Calculated properties

With DFT (r2SCAN), we obtain for hexagonal NiZn$_{15}$ [P$\bar{6}$m2] an electrons per atom (filled shells, Ni 3d) of 9.1, a band centre from the Fermi level (filled shells, Ni 3d) of -1.84 eV, an electrons per atom (filled shells, Zn 3d) of 10 and a band centre from the Fermi level (filled shells, Zn 3d) of -8.12 eV. Calculations on hexagonal Sc$_{6}$RuAs$_{2}$ [P$\bar{6}$2m] with DFT (r2SCAN) yield a unscreened plasma energy of free electrons of 1.68 eV, a lowest plasmon of 15.56 eV, a plasmonic quality −ε1/ε2 at 633 nm of 0.01, a sunlight absorbed by an opaque piece of 50 %, a daylight through a 10 nm film of 41 % and a mean interband ε2 from 800 to 2500 nm of 34.